First-principles data

a sodium antimonide (0001)/tungsten diselenide (0001) stack was studied in r2SCAN+rVV10, where its interface separation energy equals 0.358 J m⁻², its shortest distance across the interface equals 3.02 angstrom and its dipole potential step across the interface equals -1.34 eV.
Within DFT (r2SCAN), trigonal C1 Ge2 Ti6 [No. 164] is found to have a theoretical energy band gap of 0.00 eV.